Computed values

TaSiC$_2$ (P3m1, No. 156) was studied in PBE, where its volume equals 12.4 Å³/atom.
Within PBEsol, BaLiAgGeSe$_4$ (I$\bar{4}$, No. 82) (+3% uniaxial strain along [001], other dimensions held) is found to have an E$_{strained}$ − E$_{unstrained}$ of 2.883 meV atom⁻¹ and a σ (uniaxial, tension positive) of 1.175 GPa.
CuZnO$_2$ (P$\bar{4}$m2, No. 115) was studied in HSE03, where its theoretical bandgap equals 0.00 eV.
WC-type molybdenum mononitride (P$\bar{6}$m2, No. 187) was studied in rSCAN, where its near-Fermi-level density of states (DOS, window half-width ≈ 0.2 eV) equals 0.523 states/eV per atom and its avg. Fermi velocity v$_F$ equals 6.541 10⁵ m/s.
Within PBE+D4, rocksalt rubidium fluoride (-3% biaxial strain in the (110) plane) (remark: doubtful) is found to have a directionally averaged hole effective mass (harmonic mean) of 2.722 m_0.
LiCuIn$_2$Se$_4$ (I$\bar{4}$, No. 82) was studied in PBE, where its formation energy equals -0.66 eV atom⁻¹.
TiTaNb$_2$Co$_4$ (Amm2, No. 38) (+1.6% uniaxial strain along [001]) was studied in PBEsol, where its unit-cell edge length a equals 4.115 angstrom, its b-axis lattice constant equals 6.505 angstrom, its c-axis lattice parameter equals 8.014 angstrom, its density equals 10.07 g/cm3, its mean NN distance equals 2.515 angstrom and its shortest Ti–X distance (X in the first shell) equals 2.484 angstrom.
Li2O (Fm-3m) was studied in PBE+D3(BJ), where its theoretical minimum direct band gap equals 5.748 eV.
Within PBEsol, Si3C2Ge (P3m1) (at 20 GPa) is found to have a unit-cell edge length a of 2.937 angstrom, a c-axis lattice parameter of 18.60 angstrom, a density of 4.326 g/cm3, a mean NN distance of 1.965 angstrom, a shortest Ge–X distance (X in the first shell) of 2.351 angstrom and a longest Ge–X distance (X = first-shell neighbor) of 2.937 angstrom.
Within PBE, Sc$_2$GaAlN$_4$ (P3m1, No. 156) (+0.8% biaxial strain in the (0001) plane) is found to have a theoretical bandgap of 2.70 eV.
ordered Si$_{0.5}$Ge$_{0.5}$ (Ama2, No. 40) (-0.8% uniaxial strain along [100]) was studied in r2SCAN, where its lowest ω$_{opt}$(Γ) (< 0 if imaginary) equals 69.46 cm-1.
Ba$_2$LaTaO$_6$ (R$\bar{3}$, No. 148) (+1% biaxial strain in the (0001) plane) was studied in PBE, where its strain component in the direction normal to (0001) equals -0.924 %.